DFT results

According to DFT-r2SCAN, BaSrGeO4 (space group Pnma, No. 62) has a m_e* of 0.42 m0.
At the r2SCAN+rVV10 level, CuZrTaS5 (space group P21/m, No. 11) shows a m_e* of 0.61 m0.
According to HSE06 with spin-orbit coupling where it matters, hexagonal BN has a m_e* of 0.62 m0.
At the DFT-r2SCAN level, CsTlBi2S4 (space group P2/m) shows a m_e* of 0.28 m0.
According to DFT-r2SCAN, TlPb2Ta3O10 (space group P4/mmm, No. 123) has a m_e* of 0.46 m0.
According to DFT-r2SCAN, Ag2Hg9Sb4I8 (space group P-4) has a m_e* of 0.13 m0.
According to DFT-r2SCAN, BaCdO2 (space group Pnma) has a m_e* of 0.34 m0.
At the DFT-r2SCAN level, BaMn2Bi2 (space group P-3m1, No. 164) shows a m_e* of 0.66 m0.
According to DFT-r2SCAN, alpha-TiNBr has a m_e* of 0.43 m0.
According to DFT-r2SCAN, LiZn2InO4 (space group Pc, No. 7) has a m_e* of 0.28 m0.
According to DFT-r2SCAN, SnO (space group C2/c, No. 15) has a m_e* of 0.35 m0.
At the DFT-r2SCAN level, InSnSeCl (space group P4/nmm, No. 129) shows a m_e* of 0.26 m0.